PBE gives Sc2AlN3 (space group Immm) a volume of 11 Å3/atom.